Calculated properties

a-SiO2 with an OH site density of 4.1 sites/nm², (3-aminopropyl)triethoxysilane adsorbed, 1.45 nm² periodic slab model
functional: transition-state theory on ωB97M-V//r2SCAN+rVV10
remark: not checked against measurements; one patch of a glass that a learned potential made; the slab has a lower form
Arrhenius activation energy of molecular desorption (250 °C): 1.67 eV
log10 of the rate constant of molecular desorption in s⁻¹ (150 °C): 1.7
log10 of the rate constant of molecular desorption in s⁻¹ (250 °C): 5.6
log10 of the rate constant of molecular desorption in s⁻¹ (350 °C): 8.1
log10 of the rate constant of molecular desorption in s⁻¹ (450 °C): 10.0